{"compound": "amorphous SiO2 with 4.1 OH per nm²", "system": "reaction HCOOH → O2CH* + H* (by O-H scission, opening one of the surface's Si-O bonds), 1.45 nm² cell", "method": "r2SCAN+rVV10", "remark": "one patch of a glass that a learned potential made; the slab has a lower form", "q_Bader of the reacting Si atom at the transition state [e]": 3.33, "q_Bader of the reacting H atom at the transition state [e]": 0.65}